We ran r2SCAN+D4 on orthorhombic Bi2S2Se (space group Immm, orthorhombic) and found that its E_f is -0.42 eV/atom.
We ran AM05 on Co4GaAl3 (space group Pmmm) (remark: doubtful: it includes the strain energy of another functional's geometry) and found that its E_f is -0.57 eV/atom.
When B2NP (space group Pmn21) is calculated with PET-MAD-S 1.6+D3(BJ) (machine-learned potential), the E_f is -0.41 eV/atom.
We ran DFT-PBEsol on tetragonal Ti4Co2Al3Ga3 (space group I4/mmm, tetragonal) and found that its E_f is -0.47 eV/atom.
We ran optB88-vdW on tetragonal HfZrGe2As2 (space group P4mm, tetragonal) and found that its E_f is -0.67 eV/atom.
When VSi2 (P6422) is measured, the formation enthalpy is -125.6 kJ/mol (hexagonal). When C40 VSi2 (space group P6_422, hexagonal) is calculated with mBEEF, the E_f is -0.39 eV/atom.
We ran DFT-r2SCAN on cubic LiBeZrAu (space group F-43m, cubic) and found that its E_f is -0.31 eV/atom.
We ran DFT-r2SCAN on trigonal MgYZnGe2 (space group P3m1, trigonal) and found that its E_f is -0.49 eV/atom.
Experiment gives MgH2 (P42/mnm) a formation enthalpy of -75.3 kJ/mol (rutile). We ran SCAN on tetragonal MgH2 (remark: doubtful: it includes the strain energy of another functional's geometry) and found that its E_f is -0.28 eV/atom.
When monoclinic PbCdSn2S4 (space group P2/m, monoclinic) is calculated with DFT-r2SCAN, the E_f is -0.53 eV/atom.
When tetragonal AlW3 (space group P4/mmm, tetragonal) is calculated with PET-MAD-S 1.6 (machine-learned potential), the E_f is 0.14 eV/atom.
When trigonal Cd2Sn4Se5Te (space group P3m1, trigonal) is calculated with DFT-HSE06 (remark: doubtful: it includes the strain energy of another functional's geometry), the E_f is -0.42 eV/atom.
In experiments on HfB (phase not stated), the formation enthalpy is -47 kcal/mol, or -1.02 eV/atom (298 K). When orthorhombic HfB (space group Cmcm, orthorhombic) is calculated with DFT (LDA), the E_f is -0.77 eV/atom.
We ran DFT-HSE06 on tetragonal Sr2Zn2BiSbF2 (space group P4mm, tetragonal) and found that its E_f is -1.85 eV/atom.
When tetragonal IrCu8 (space group I4/mmm, tetragonal) is calculated with BEEF-vdW, the E_f is 0.04 eV/atom.
We ran DFT-PBEsol on monoclinic Na2YScS4 (space group P2/m, monoclinic) and found that its E_f is -1.84 eV/atom.
We ran SevenNet-l3i5 (machine-learned potential) on AlMo5 (space group Cmmm) and found that its E_f is -0.08 eV/atom.
We ran DFT (LDA) on monoclinic Ga2Al4N3As3 (space group Cm, monoclinic) (remark: doubtful: it includes the strain energy of another functional's geometry) and found that its E_f is -0.57 eV/atom.
We ran AM05 on tetragonal TiMnPt2 (space group I4/mmm, tetragonal) (remark: doubtful: it includes the strain energy of another functional's geometry) and found that its E_f is -0.67 eV/atom.
We ran DFT-PBEsol on rhombohedral BeZn3S3Se (space group R3m, rhombohedral) and found that its E_f is -0.83 eV/atom.
When tetragonal Na2BaSrSb2 (space group P-4m2, tetragonal) is calculated with DFT-PBEsol, the E_f is -0.78 eV/atom.
We ran DFT (LDA) on monoclinic RbC2O2 (space group C2/m, monoclinic) (remark: doubtful: it includes the strain energy of another functional's geometry) and found that its E_f is -1.20 eV/atom.
We ran DFT-PBEsol on cubic K2ScRuO6 (space group Fm-3m, cubic) and found that its E_f is -1.88 eV/atom.
When orthorhombic La2AlSn (space group Amm2, orthorhombic) is calculated with DFT-HSE06, the E_f is -0.75 eV/atom.